Calculated properties

When SnTi4SbN2 (space group P-6m2) is calculated with r²SCAN, the energy width ΔE of the hyperbolic window is 0.00 eV and the mean imaginary dielectric constant ε₂ due to interband transitions at wavelengths of 800 to 2500 nm is 36.